Computed values

According to transition-state theory on rev-vdW-DF2//r2SCAN+rVV10 (no better than guessing on published processes), the initial uptake of bis(cyclopentadienyl)ruthenium with no inhibitor on disordered RuO2 layer with 3.8 OH per nm² on Ru(0001), modelling ruthenium's native oxide, vs. non-crystalline SiO2 with 4.1 OH per nm² (under 10 Pa of precursor) (remark: this method missed its lab check on sticking probabilities; first steps on ideal surfaces, not a film's selectivity; one patch of a glass that a learned potential made; the slab has a lower form; this approach missed its lab check on selectivity) has a log10 of the uptake rate on oxidised Ru over that on SiO2 (150 °C) of 7.2, a log10 of the uptake rate on oxidised Ru over that on SiO2 (250 °C) of 5.0 and a log10 of the uptake rate on oxidised Ru over that on SiO2 (350 °C) of 3.6.